Crystal & System & Method & Remark & ΔE$_{B}$(O 1s, initial state) with respect to the pristine-film O average [eV] & Change in the atom's initial-state O 1s binding energy on introducing the defect [eV] \\
\hline
amorphous InGaZnO_x (In/Ga/Zn molar ratio 2/1/2) & O atom (bonded to 1 In, 1 Ga and 1 Zn; 3.58 Å from the defect) at an O vacancy (charge 0; the missing O was bonded to 2 In and 1 Ga; nearest metals In at 1.5 Å, In at 2.0 Å, Ga at 2.1 Å, Ga at 3.2 Å and Zn at 3.4 Å) & DFT-r2SCAN & not checked against measurements; a learned potential made the glass; with the core hole its sign may differ & -0.64 & -0.45 \\
amorphous In-Zn oxide (In:Zn = 2:1) & O atom (bonded to 4 In; 3.34 Å from the defect) at interstitial H (charge -1; as a hydroxyl; nearest metals Zn at 2.4 Å, In at 2.8 Å, In at 2.9 Å, In at 3.0 Å and In at 3.1 Å) & DFT-r2SCAN & not checked against measurements; a learned potential made the glass; metals trap two of the electrons, and in HSE06 such forms are almost never as stable as charge +1; without the cell's charged background, about 0.2 eV higher per unit of positive charge; with the core hole its sign may differ & -0.01 & -0.08 \\